Simulation summary

We ran r2SCAN on Sc₄CoNi₂Cu (R3̄m) and found that its magnetic moment is 0.00 μB/atom. We ran r2SCAN on La₃PtAg (C2/m) and found that its magnetic moment is 0.03 μB/atom. We ran r2SCAN+U on SrVSiO₅ (C2/c) and found that its magnetic moment is 0.00 μB/atom. We ran r2SCAN+rVV10 on HgNpCl₃ (P1̄) and found that its magnetic moment is 0.00 μB/atom. We ran r2SCAN on Fe₂RhPd₃ (Cmmm) and found that its magnetic moment is 1.46 μB/atom. When RbOsF₆ (R3̄m) is calculated with r2SCAN, the magnetic moment is 0.00 μB/atom. When FeCoAl (P3m1) is calculated with r2SCAN, the magnetic moment is 1.10 μB/atom. We ran r2SCAN+U on Cu₂CoCrO₄ (P3̄m1) and found that its magnetic moment is 0.00 μB/atom. We ran r2SCAN+U+rVV10 on KPbFe₂I₈ (P1) and found that its magnetic moment is 0.00 μB/atom. We ran r2SCAN on La7Ga3 (P63mc) and found that its magnetic moment is 0.00 μB/atom. We ran r2SCAN+U on copper(II) orthophosphate (Cu₃(PO₄)₂) (R3) and found that its magnetic moment is 0.00 μB/atom. When KLiFe2I8 (C2/m) is calculated with r2SCAN+U+rVV10, the magnetic moment is 0.00 μB/atom. We ran r2SCAN on Sc₂Mn₃ (Cmce) and found that its magnetic moment is 0.00 μB/atom. When Eu2PtN2 (I4/mmm) is calculated with r2SCAN, the magnetic moment is 2.40 μB/atom. We ran r2SCAN on Mn₂Fe₃Ga₃ (Pmmm) and found that its magnetic moment is 1.69 μB/atom. When TlPb₂NpBr₈ (P2/m) is calculated with r2SCAN+rVV10, the magnetic moment is 0.33 μB/atom. We ran r2SCAN+U on KNa₂UF₆ (R3) and found that its magnetic moment is 0.30 μB/atom. When Mg₃CrTa₃N₈ (R3̄m) is calculated with r2SCAN, the magnetic moment is 0.00 μB/atom. We ran r2SCAN on Sc2CrMn3 (P63/mmc) and found that its magnetic moment is 0.00 μB/atom. When Ac3NpO7 (Cmcm) is calculated with r2SCAN, the magnetic moment is 0.18 μB/atom. When V₅CrRu₆ (Cmmm) is calculated with r2SCAN, the magnetic moment is 0.49 μB/atom. When KLiMnS₂ (I4̄m2) is calculated with r2SCAN, the magnetic moment is 0.00 μB/atom. When Ba₂V₅O₈(PO₄)₄ (Cm) is calculated with r2SCAN+U, the magnetic moment is 0.03 μB/atom. We ran r2SCAN on KEu(SO4)2 (P-1) and found that its magnetic moment is 0.50 μB/atom. We ran r2SCAN on Ti₁₂Al₃Si (Pmmm) and found that its magnetic moment is 0.07 μB/atom. When Hf2PtCu3 (P4mm) is calculated with r2SCAN, the magnetic moment is 0.04 μB/atom. When Zr₂Mn₄P₃ (P6̄2m) is calculated with r2SCAN, the magnetic moment is 0.00 μB/atom. When Sr₅Sn₃F (I4/mcm) is calculated with r2SCAN, the magnetic moment is 0.10 μB/atom. We ran r2SCAN+U+rVV10 on AgFe₂Br₆Cl₂ (P1̄) and found that its magnetic moment is 0.00 μB/atom. We ran r2SCAN on YMnC2 (Amm2) and found that its magnetic moment is 0.62 μB/atom. When GdFeSb₃ (Pbcm) is calculated with r2SCAN, the magnetic moment is 0.00 μB/atom. When ScCo₃B (Pm3̄m) is calculated with r2SCAN, the magnetic moment is 0.07 μB/atom.